Calculated properties

SOGGA predicts that Rh2Ni3 in #139 has a mean density of states in a window of roughly ±0.2 eV centred on EF of 1.905 states/eV per atom, a DOS spin polarization near EF of -12.73 % and a largest atomic spin magnetic moment of 0.373 μ_B. HSE06 predicts that V2Ni3 in #139 (on the lattice of V2Pd3) has a mean density of states in a window of roughly ±0.2 eV centred on EF of 0.764 states/eV per atom. optB88-vdW gives MoRu5Si4 in #123 (remark: doubtful) a mean density of states in a window of roughly ±0.2 eV centred on EF of 0.285 states/eV per atom. HSE06 gives V2AlO in #194 a mean density of states in a window of roughly ±0.2 eV centred on EF of 0.426 states/eV per atom. PBEsol gives TiTaCu in #129 a mean density of states in a window of roughly ±0.2 eV centred on EF of 0.909 states/eV per atom. AM05 predicts that FeNi4 in #71 (-1.5% biaxial strain in the (100) plane) has a mean density of states in a window of roughly ±0.2 eV centred on EF of 1.222 states/eV per atom, a DOS spin polarization near EF of -72.97 % and a largest atomic spin magnetic moment of 2.644 μ_B. r2SCAN gives BaIn2Ga2 in #139 (at 4 GPa) a mean density of states in a window of roughly ±0.2 eV centred on EF of 0.195 states/eV per atom. LDA predicts that CaPtSiGe2 in #107 has a mean density of states in a window of roughly ±0.2 eV centred on EF of 0.327 states/eV per atom. TM predicts that CsCl-type RuSi in Pm-3m (+2.25% shear strain between [110] and [001]) has a mean density of states in a window of roughly ±0.2 eV centred on EF of 0.111 states/eV per atom, a strain energy of 1.817 meV/atom and a σ_shear of 2.173 GPa. r2SCAN predicts that Ag3Si in #65 has a mean density of states in a window of roughly ±0.2 eV centred on EF of 0.313 states/eV per atom, a ħω_p (directional average) of 7.779 eV and an orientation-averaged ρλ product of 9.399 10⁻¹⁶ Ω m². PBEsol gives SrAuZn2Ga in #44 (on the lattice of SrCuZn2Ga) a mean density of states in a window of roughly ±0.2 eV centred on EF of 0.462 states/eV per atom, a ħω_p (directional average) of 5.676 eV and an orientation-averaged ρλ product of 11.92 10⁻¹⁶ Ω m². LDA gives Ti5In in P-62m a mean density of states in a window of roughly ±0.2 eV centred on EF of 0.999 states/eV per atom. WC gives VNbN2 in #25 (on the lattice of TaNbN2) a mean density of states in a window of roughly ±0.2 eV centred on EF of 0.151 states/eV per atom and an avg. Fermi velocity vF of 2.288 10⁵ m/s. PBEsol predicts that Pt3Pd in Pm-3m has a mean density of states in a window of roughly ±0.2 eV centred on EF of 1.812 states/eV per atom, a G_Hill of 71.59 GPa, an E_VRH of 197.2 GPa, a C11 of 337.9 GPa, a C12 of 233.6 GPa and a C44 of 88.54 GPa. r²SCAN+SOC gives HfIr in Pmma a mean density of states in a window of roughly ±0.2 eV centred on EF of 0.530 states/eV per atom and an avg. Fermi velocity vF of 5.566 10⁵ m/s. SCAN+rVV10 predicts that Ti2SSe2Te in #156 has a mean density of states in a window of roughly ±0.2 eV centred on EF of 0.322 states/eV per atom.